Q: What does DFT (r2SCAN) give for AgCuHgS4Si (I-4, no. 82)?
A: The energy of formation is -0.45 eV per atom.

Task: estimate the DFT (r2SCAN) result for Hf2Nb2C3 (R-3m).
Answer: energy of formation -0.87 eV per atom

Task: estimate the DFT (r2SCAN) result for CdO4Pd3 (Pm-3n, no. 223).
Answer: energy of formation -0.76 eV per atom

Q: What does r2SCANh give for monoclinic gallium sesquisulfide?
A: The energy of formation is -0.84 eV per atom.
Measurements on it find a formation enthalpy of -122.8 kcal/mol (298 K).

Task: estimate the r2SCAN+rVV10 result for CsAg3Te2 (C2/m).
Answer: energy of formation -0.48 eV per atom

Task: estimate the DFT (r2SCAN) result for scandium tantalate (ScTaO4) (C2/c, no. 15).
Answer: energy of formation -3.44 eV per atom

Task: estimate the DFT (r2SCAN) result for Mn3Si (I4/mmm).
Answer: energy of formation -0.28 eV per atom
In the lab, Mn3Si (cubic, Fm-3m) shows a formation enthalpy of -110.5 kJ/mol (298 K).

Task: estimate the DFT (r2SCAN) result for Ga3Mn2 (Cmmm, no. 65).
Answer: energy of formation -0.17 eV per atom

Q: What does DFT (r2SCAN) give for Ba2N2Zn (I4/mmm, no. 139)?
A: The energy of formation is -0.61 eV per atom.

Q: What does r2SCAN+rVV10 give for Rb2SnTe5 (I4/mcm, no. 140)?
A: The energy of formation is -0.66 eV per atom.

Q: What does hybrid DFT (HSE06) give for Cs24Cr7O25(SeO3) (P1)?
A: The energy of formation is -1.65 eV per atom.

Task: estimate the DFT (r2SCAN) result for GaNb4Ni (P4/mcc, no. 124).
Answer: energy of formation -0.24 eV per atom

Task: estimate the HSEsol result for Cd3HgTe12Zn8 (P1, no. 1).
Answer: energy of formation -0.54 eV per atom

Task: estimate the DFT (r2SCAN) result for In(TeO3)F (P21/m).
Answer: energy of formation -1.66 eV per atom

Q: What does DFT (r2SCAN) give for MnO48Sc7W12 (P1, no. 1)?
A: The energy of formation is -2.72 eV per atom.

Task: estimate the r2SCAN+U result for CoIn11W12O48 (Cmmm).
Answer: energy of formation -2.05 eV per atom

Q: What does HSE06+D3 give for β-mercuric sulfide (F-43m, no. 216)?
A: The energy of formation is -0.24 eV per atom.
Experiment gives HgS (F-43m) a formation enthalpy of -53.6 kJ/mol (metacinnabar, 298 K).

Q: What does r2SCAN+rVV10 give for In31RuTe16S32 (Cm)?
A: The energy of formation is -0.58 eV per atom.

Q: What does hybrid DFT (HSE06) give for AsMo4O48P7Zr8 (P1, no. 1)?
A: The energy of formation is -2.71 eV per atom.

Q: What does DFT (r2SCAN) give for Co2MgSc3 (P4/mmm, no. 123)?
A: The energy of formation is -0.26 eV per atom.

Task: estimate the hybrid DFT (HSE06) result for MgAl2GeN4 (Pc).
Answer: energy of formation -1.05 eV per atom

Q: What does DFT (r2SCAN) give for CHf20Si16 (C2, no. 5) (ISPIN = 1)?
A: The energy of formation is -0.78 eV per atom.

Task: estimate the DFT (r2SCAN) result for As2Cu2Sr (I4/mmm, no. 139).
Answer: energy of formation -0.60 eV per atom

Q: What does r2SCAN+rVV10 give for PrInTe2 (R-3m)?
A: The energy of formation is -1.16 eV per atom.